Computed values

Compound  Space group  Case  Functional  Remark  Result  experiment
D019 SnTi₃  P6₃/mmc  -  GGA-PBEsol  -  calculated density 6.274 g/cm^3; mean distance to the closest neighbouring atom 2.883 Å; cell parameter a 5.839 Å; c-axis lattice parameter 4.703 Å; Ti-site bond length averaged over the 12 nearest neighbours 2.904 Å  density = 6 g/cm³, a = 5.921, c = 4.762 Å (D0_19)
Co3GeTe2  P63/mmc  -  r2SCAN+rVV10  -  calculated density 7.828 g/cm^3; mean distance to the closest neighbouring atom 2.437 Å; cell parameter a 3.899 Å; c-axis lattice parameter 16.26 Å; first-shell ⟨d⟩ at the Co site 2.535 Å  -
In₂Ag₂Au₇  C2/m  +1% [001] uniaxial strain  r2SCAN meta-GGA  -  calculated density 14.25 g/cm^3; mean distance to the closest neighbouring atom 2.774 Å  -
Al₃Ag₄MgCa₂  P4̄m2  -  r2SCAN meta-GGA  -  calculated density 4.803 g/cm^3; mean distance to the closest neighbouring atom 2.752 Å; first-shell ⟨d⟩ at the Ag site 2.644 Å  -
Sn  Cmcm  -  GGA-PBEsol  -  calculated density 7.330 g/cm^3; mean distance to the closest neighbouring atom 3.123 Å; cell parameter a 4.452 Å; lattice constant b 4.455 Å; c-axis lattice parameter 5.423 Å; Sn-site bond length averaged over the 6 nearest neighbours 3.140 Å  Sn (β (white), I41/amd): density = 7290 kg/m³ (293 K)
TaMg₅O₆  C2/m  -  r2SCAN meta-GGA  doubtful: a missing or small moment may come from starting with too little spin, or none  calculated density 5.596 g/cm^3; mean distance to the closest neighbouring atom 2.063 Å; cell parameter a 5.146 Å; lattice constant b 9.480 Å; c-axis lattice parameter 5.157 Å; β (conventional cell) 110.0 degrees  -
Gd3Te2F4  I4/mmm  -  GGA-PBEsol  -  calculated density 7.816 g/cm^3; mean distance to the closest neighbouring atom 2.604 Å; cell parameter a 4.057 Å; c-axis lattice parameter 20.73 Å; Te-site bond length averaged over the 9 nearest neighbours 3.264 Å  -
AlCsCl₂Br₂  R3m  -  r2SCAN meta-GGA  -  calculated density 3.511 g/cm^3; mean distance to the closest neighbouring atom 2.677 Å; cell parameter a 5.224 Å; c-axis lattice parameter 23.45 Å; Al-site bond length averaged over the 8 nearest neighbours 2.822 Å  -
NaCP  Cm  P = 0.5 GPa  r2SCAN meta-GGA  -  calculated density 1.691 g/cm^3; mean distance to the closest neighbouring atom 1.904 Å; first-shell ⟨d⟩ at the P site 1.587 Å  -
CdZnSeTe  P4/nmm  -  r2SCAN meta-GGA  -  calculated density 6.835 g/cm^3; mean distance to the closest neighbouring atom 2.767 Å; cell parameter a 4.027 Å; c-axis lattice parameter 11.52 Å; Zn-site bond length averaged over the 6 nearest neighbours 2.851 Å  -
La6Al2O  Fm-3m  -  GGA-PBEsol  -  calculated density 6.146 g/cm^3; mean distance to the closest neighbouring atom 2.705 Å; cell parameter a 9.921 Å; first-shell ⟨d⟩ at the La site 2.475 Å  -
C6H2I2N2O  P212121  -  r2SCAN+D3(BJ)  -  calculated density 2.953 g/cm^3; mean distance to the closest neighbouring atom 1.374 Å; first-shell ⟨d⟩ at the I site 2.076 Å  -
Au₂InLuBa₂Te₆  C2/m  -  GGA-PBEsol  -  calculated density 7.952 g/cm^3; mean distance to the closest neighbouring atom 2.925 Å; cell parameter a 14.46 Å; lattice constant b 4.392 Å; c-axis lattice parameter 11.36 Å; β (conventional cell) 93.98 degrees  -
FeK₂O₂F₄  C2/m  -  HSE06 hybrid DFT  -  calculated density 3.080 g/cm^3; β (conventional cell) 90.65 degrees  -
Al₂Pb₂O₅  Immm  -  HSE06 hybrid DFT  -  calculated density 4.872 g/cm^3; mean distance to the closest neighbouring atom 1.860 Å; cell parameter a 4.013 Å; lattice constant b 6.080 Å; c-axis lattice parameter 15.32 Å; Pb-site bond length averaged over the 6 nearest neighbours 2.570 Å  Al2Pb2O5 (cubic): density = 6650 kg/m³, or 6.65 g/cm³
Fe2Pd7  Fmmm  spins alternating (100) planes  GGA-PBEsol  -  calculated density 11.26 g/cm^3; mean distance to the closest neighbouring atom 2.630 Å  -
Ti7Cu  I4/mmm  -  r2SCAN meta-GGA  -  calculated density 5.023 g/cm^3; mean distance to the closest neighbouring atom 2.834 Å; cell parameter a 4.020 Å; c-axis lattice parameter 16.31 Å; Ti-site bond length averaged over the 8 nearest neighbours 2.843 Å  -
ordered HfTe₀.₅Se₀.₅  P6̄m2  -  r2SCAN meta-GGA  -  calculated density 11.11 g/cm^3; mean distance to the closest neighbouring atom 2.771 Å; cell parameter a 3.563 Å; c-axis lattice parameter 7.663 Å; Hf-site bond length averaged over the 6 nearest neighbours 2.812 Å  -
CdBaO₂  P3₁21  -  HSE06 hybrid DFT  -  calculated density 5.926 g/cm^3; mean distance to the closest neighbouring atom 2.264 Å; cell parameter a 6.157 Å; c-axis lattice parameter 7.213 Å; Cd-site bond length averaged over the 4 nearest neighbours 2.197 Å  -
InBiPb₂S₅  Cmc2₁  -  HSE06 hybrid DFT  -  calculated density 6.464 g/cm^3; mean distance to the closest neighbouring atom 2.607 Å; cell parameter a 4.046 Å; lattice constant b 18.49 Å; c-axis lattice parameter 12.34 Å; Pb-site bond length averaged over the 8 nearest neighbours 3.208 Å  -
Ga₇P₂As₂Sb₃  R3m  -  r2SCAN meta-GGA  -  calculated density 5.144 g/cm^3; mean distance to the closest neighbouring atom 2.463 Å; cell parameter a 4.109 Å; c-axis lattice parameter 70.54 Å; Ga-site bond length averaged over the 4 nearest neighbours 2.520 Å  -
ordered PbZnSe₀.₅Te₁.₅  P4̄m2  -  HSE06 hybrid DFT  -  calculated density 5.973 g/cm^3; mean distance to the closest neighbouring atom 2.789 Å; cell parameter a 4.434 Å; c-axis lattice parameter 14.24 Å; Pb-site bond length averaged over the 4 nearest neighbours 3.108 Å  -
ordered Al₀.₆₂₅Ga₀.₃₇₅P₀.₇₅Sb₀.₂₅  Cm  -  r2SCAN meta-GGA  -  calculated density 3.583 g/cm^3; mean distance to the closest neighbouring atom 2.398 Å; cell parameter a 13.09 Å; lattice constant b 7.943 Å; c-axis lattice parameter 9.501 Å; β (conventional cell) 133.5 degrees  -
Rh₂Co₄Ir  R3m  -  GGA-PBEsol  -  calculated density 12.44 g/cm^3; mean distance to the closest neighbouring atom 2.486 Å; cell parameter a 2.603 Å; c-axis lattice parameter 43.28 Å; Rh-site bond length averaged over the 12 nearest neighbours 2.608 Å  -